Calculated properties

crystal	case	theory	remark	mixing energy relative to isostructural In3Se2S and In3Te2S sheets [meV per atom]
In3TeSeS	sheet	r²SCAN+D4	doubtful: it includes the strain energy of another functional's geometry	-2.298